FeNi₂ (space group P-3m1, no. 164); PBEsol+DMFT; maximum PM-phase persistent d-shell moment: 1.893 μ_B; maximum equal-time d-shell moment: 2.413 μ_B
TiSiO₄ (space group Cmmm, no. 65); r2SCAN meta-GGA; hole effective mass mh* harmonically averaged over directions: 1.758 mₑ; isotropic shear modulus μ (Hill approximation): 160.9 GPa; VRH Young's modulus: 402.5 GPa; VRH Poisson's ratio: 0.251; longitudinal sound velocity vl (polycrystalline): 10.65 km s⁻¹
PdSe5SF2 (space group P1); rev-vdW-DF2; formation energy per atom: -0.47 eV per atom
Co₂Cu₅Ni₅ (space group C2/m, no. 12), (001)-plane biaxial strain: +0.75%; r2SCAN meta-GGA; distance from copper to the furthest atom in its first coordination sphere: 2.574 Å; lattice strain Δd/d0 of the (001) planes: -0.945 %